According to rev-vdW-DF2 with HSE06 band edges, the point defect Bi_B in c-BP (chemical potentials referenced to the elemental phases) (remark: not converged with the cell's size; not checked against measurements) has an E_form (EF at midgap) of 7.58 eV and a ground-state defect charge for EF − EV = Eg/2 of 1 e. At the DD-PBE0 on HSE06 geometries level, Se on Si's site next to interstitial Ni in diamond cubic Si (Fd-3m) (charge +1, spin 1/2, about Cs symmetry, nucleus: Si with 3 Si at 2.33 to 2.35 Å and 1 Se at 2.46 Å, 4.14 Å from the atom with the most spin) (remark: probably depends on the cell's size; the isotropic part lacks core polarization) shows a ²⁹Si Fermi contact term of -15.7 MHz and a ²⁹Si anisotropic hyperfine parameter b (with A∥ = a + 2b) of -10.7 MHz. At the PBEsol level, Sn diffusing along the (10-12)[1-210] STGB of hcp Ru (remark: the same calculation in r2SCAN missed its lab check) shows a segregation energy, E_seg, with respect to the most stable bulk site in Ru (negative for attraction) of -0.55 eV. According to r²SCAN+rVV10, a neutral B atom on Si's site in 3C-SiC(001) 2×1 covered by H (1.52 nm² surface cell) (remark: a carrier lies partly on the slab's underside) has an average B–host bond length in the topmost atomic layer of 1.92 Å, a mean B–host bond length in the third atomic layer (between the dimer rows) of 1.75 Å, a d̄(B–host), ninth layer of 1.77 Å and a d̄(B–host), top layer, without the site's H of 2.06 Å.